Calculated properties

Within DFT (PBEsol), the (010) surface of In4AlAs2Sb3 in Cm (8.9 Å film) is found to have an ionization energy of 4.80 eV. Within HSE06@PBE, a two-dimensional crystal of Bi2In2As3Br3 in Cm, #8 (1L) (remark: doubtful) is found to have an ionization energy of 5.53 eV.